NaLa2FeO6 in R-3; r²SCAN+U; formation energy: -2.6 eV/atom
Ba2PtIrN2 in P42/mmc; r2SCAN; formation energy: -0.8 eV/atom
GeNa₂O₃ in Ama2; r²SCAN+rVV10; formation energy: -1.8 eV/atom
intermetallic CaAu in Pnma; r2SCAN; formation energy: -0.9 eV/atom
AsBrSi in P3m1; r²SCAN+D4; formation energy: -0.4 eV/atom
Br₂ClLi₃ in P3̄m1; r2SCAN; formation energy: -1.8 eV/atom
barium copper arsenide (BaCu₂As₄) in I4/mmm, no spin; r2SCAN; formation energy: -0.4 eV/atom
rubidium bromide (RbBr₃) in I4/mcm; r2SCAN; formation energy: -1.0 eV/atom; vs measured: RbBr3 (Pnma): formation enthalpy -1.084 eV/atom (298 K)
nickel bismuth bromide (NiBi₆Br) in Cm; r2SCAN; formation energy: -0.1 eV/atom
Cl₄Cs₂H₂Si in I4/mmm; r²SCAN+rVV10; formation energy: -1.4 eV/atom
K2TlSbS3 in P213; PBEsol; formation energy: -0.8 eV/atom
GeH₂RhY in P6₃/mmc; r2SCAN; formation energy: -0.7 eV/atom
CsBaSb in Pnma; r²SCAN+rVV10; formation energy: -1.0 eV/atom
sodium tin iodide (NaSnI₃) in Imm2; r²SCAN+rVV10; formation energy: -0.9 eV/atom
AlSbTeZn in R3m; r2SCAN; formation energy: -0.4 eV/atom
GeO₆SnZn₂ in R3; r2SCAN; formation energy: -1.7 eV/atom